bare Ru(0001), ordered monolayer of the alcohol C18H38O (R-OH → RO* + ½ H2, R = octadecyl), 3.97 molecules per nm², 1 per cell; optB88-vdW on rev-vdW-DF2 geometries (remark: this kind of calculation missed its lab check; such changes were mostly too negative; noisy by about 0.05 eV); change in work function on coating -1.91 eV
fluorinated (111) surface of cubic bixbyite In2O3, 3.4 F atoms/nm², ligand transfer F* + Hhfac → hfac* + HF, which hands hfac to a top In atom (originally bonded to 3 O and 3 F), 1.78 nm² cell; r2SCAN+rVV10 (remark: the ligand ends on another atom); zero-point correction to the reaction energy (from the separated reactants to the separated products) -0.10 eV
monoclinic HfO2 (P21/c), interstitial H next to interstitial N, net spin 0 μB at charge 0 and 1 μB at charge -1; r2SCAN + one-dimensional multiphonon theory with HSE06 coupling (remark: one charge is never the lowest (negative U); from an extrapolated curve; other routes probably dominate; such values missed their lab check badly, and real capture can be far faster); direct multiphonon capture cross-section at 300 K (electron capture at charge 0) 1.2e-21 cm²
tantalum monocarbide (Fm-3m, No. 225), one N atom captured by the C monovacancy, N next to 6 Ta, including the vacancy's formation, N taken from N2 gas, removed C referred to the pure element; r2SCAN+rVV10 on rescaled r2SCAN geometries (remark: not checked against measurements); solution energy (without zero-point energy) -0.91 eV; solution energy (with zero-point energy from r2SCAN) -0.91 eV